First-principles data

monoclinic C₃O₂Zr₆ in C2/m by r2SCAN meta-GGA => magnetic moment per atom 0.00 μB/atom
tetragonal O₄PbZr in I4₁/a by HSEsol => calculated band gap 3.25 eV
Gd5Au2Te in I4/mcm by r2SCAN meta-GGA => ρ_calc 9.98 g/cm3, energy above the lowest-energy combination of other phases 25 meV atom⁻¹, cohesive energy of the solid 4.49 eV per atom, DOS at EF 0.88 per eV per atom
tetragonal Al₂C₂Th₃ (107) surface in I4/mmm by r2SCAN meta-GGA => specific surface energy 1.32 J m⁻²
Cs2TeO4 in Pnma by r2SCAN meta-GGA => volume per atom 23.9 Å3/atom
TiVO3 in R-3, (0001) surface by r2SCAN meta-GGA => specific surface energy 1.55 J m⁻²
orthorhombic Co₆CrGa₅ in Cmmm by r2SCAN meta-GGA => magnetic moment per atom 0.00 μB/atom
LaPtCuGe2 in P4/nmm, (112) surface by r2SCAN meta-GGA => specific surface energy 1.12 J m⁻²
PbPr2Ge2S8 in Cc by derived from G0W0 from HSE06 (remark: 4f levels left out) => ΔEg (G₀W₀ − HSE06) 0.67 eV
tetragonal CaLi₂Se₄Si (100) surface in I-42m by r2SCAN+rVV10 => ionization potential (IP) 6.33 eV
tetragonal Ni₄O₁₂P₃ in I-42d by r2SCAN+U+rVV10 (remark: the magnetic order is undecided) => max. atomic moment 1.70 Bohr magnetons, magnetic polarization J 0.43 T, magnitude of the spin polarisation P at the Fermi energy 100 %, energy of the lowest non-ferromagnetic order relative to the ferromagnetic state 1 meV per magnetic atom
monoclinic La₂N₃Ti in C2/c by r2SCAN+DMFT at 600 K => smaller of the magnetic-ion shares of the valence and conduction band edge states in DMFT, taken as 0 when no gap exists or a wide band sets it 0.00 %
hexagonal Al₃FeGe₂Sc₃ in P-62m by r2SCAN+DMFT at 600 K with a fixed double counting => smaller of the magnetic-ion shares of the valence and conduction band edge states in DMFT, taken as 0 when no gap exists or a wide band sets it 0.00 %
cubic Mg₆O₈Ru in Fm-3m by r2SCAN meta-GGA => compression modulus 145 GPa
monoclinic CuGaSSe (010) surface in Cc by r2SCAN meta-GGA => specific surface energy 0.46 J m⁻²
monoclinic AgHgSe₃Tl in Cm by r2SCAN+rVV10 => calculated band gap 0.00 eV